Crystal  Symmetry  Case  Method  Remark  Result
Hf$_{2}$TlC MAX phase  -  -1.5% uniaxial deformation along [0001]  PET-OMAD-S (machine-learned potential)  -  strain energy 2.788 meV atom⁻¹; uniaxial tensile stress (negative in compression) -3.392 GPa
hcp copper  -  under biaxial strain of +3% in the (0001) plane  GFN1-xTB (tight binding)  -  strain energy 7.110 meV atom⁻¹; ⟨σ$_{∥}$⟩ (tension positive) 2.689 GPa
laitakarite (Bi4Se3)  R-3m  -2.4% uniaxial strain along [0001]  GFN1-xTB (tight binding)  -  strain energy 1.768 meV atom⁻¹; uniaxial tensile stress (negative in compression) -0.869 GPa
PtPd2Au  P4/mmm  +2% biaxial strain in the (001) plane  DFT (PBEsol)  doubtful  strain energy 5.180 meV atom⁻¹
Fe3CoPt2  P2/m  -3.6% biaxial strain in the (010) plane, other dimensions held  DFT (PBEsol)  doubtful  strain energy 62.13 meV atom⁻¹
Bi1 Sb1 Sc2 Se6  Cm  applied [001]–[010] shear of +3%  rVV10  -  strain energy 2.161 meV atom⁻¹; shearing stress (τ) 0.860 GPa; hole effective mass (harmonic mean over directions) 0.536 m0
Al5 Cu1 Fe1 La1  Imm2  applied [001]–[010] shear of +6.75%  MACE-MPA-0 (machine-learned potential)  -  strain energy 11.46 meV atom⁻¹; shearing stress (τ) 3.079 GPa
Au1 Cu1 Sn8  C222  under biaxial strain of +1.6% in the (010) plane  SevenNet-l3i5 (machine-learned potential)  -  strain energy 1.766 meV atom⁻¹; ⟨σ$_{∥}$⟩ (tension positive) 0.702 GPa